Computed values

HSE06 hybrid DFT run on monoclinic HfO2, Cu-Lu pair (Cu_i–Lu_Hf), charge state -1, total spin 1/2, approximate point group C1 (remark: this charge is never the stable one) finished: net spin on all the Cu atoms = 0.26 electrons, net spin on all the Hf atoms = 0.38 electrons, net spin on all the Lu atoms = 0.00 electrons, net spin on all the O atoms = 0.36 electrons
HSE06 hybrid DFT run on alpha-quartz SiO2 (P3221), Cu-Sn pair (Cu_i–Sn_Si), charge state +2, total spin 1/2, approximate point group C1 finished: net spin on all the Cu atoms = 0.78 electrons, net spin on all the O atoms = 0.21 electrons, net spin on all the Si atoms = 0.00 electrons, net spin on all the Sn atoms = 0.00 electrons
HSE06 hybrid DFT run on A-La2O3, substitutional Cu impurity at the La site (Cu_La), q = -1, S = 1/2, approximate Cs symmetry finished: net spin on all the Cu atoms = 0.67 electrons, net spin on all the La atoms = 0.01 electrons, net spin on all the O atoms = 0.32 electrons